Simulation summary

| Formula | Space group | System | Method | Q_B(Ni, TS) from Bader charge analysis [e] | Ni magnetic moment at the saddle point [Bohr magnetons] | Relaxation volume ΔV_rel at the transition state [Å^3] | Shortest Ni-B interatomic distance at the saddle point [angstrom] | Shortest Ni-Nb interatomic distance at the saddle point [angstrom] |
|---|---|---|---|---|---|---|---|---|
| niobium diboride | P6/mmm | nickel diffusion via vacancies, occupying the Nb lattice site, associated with a missing Nb atom | r²SCAN | 0.09 | 0 | -0.5 | 2.05 | 2.56 |